According to DD-r2SCAN, a Se_O center in c-In2O3 (net spin 1 μB at charge +1 and 0 μB at charge 0) (remark: one charge is never the lowest (negative U); such barriers missed their lab check, and real ones can be far lower) has a ΔE_b for electron capture, q = +1 (classical, from potential energy curves along the configuration coordinate) of 0.02 eV and a non-radiative electron-capture barrier by Marcus theory, starting from charge state +1 of 0.07 eV.
At the HSE06 level, N on As's site next to a vacancy of As in zinc-blende GaAs (F-43m) (net spin 0 μB at charge +1 and 1 μB at charge 0) (remark: one charge is never the lowest (negative U); from an extrapolated curve; such barriers missed their lab check, and real ones can be far lower) shows a ΔE_b for electron capture, q = +1 (classical, from potential energy curves along the configuration coordinate) of 0.00 eV.
At the DD-r2SCAN level, the H_i–W_Hf complex in m-HfO2 (net spin 2 μB at charge +1 and 1 μB at charge 0, in a metastable form at charge +1) (remark: the carrier changes its orbital on the way; one vibration describes it poorly; the carrier moves to other atoms on the way, and a lower barrier may exist; from an extrapolated curve; such barriers missed their lab check, and real ones can be far lower) shows a ΔE_b for electron capture, q = +1 (classical, from potential energy curves along the configuration coordinate) of 0.00 eV.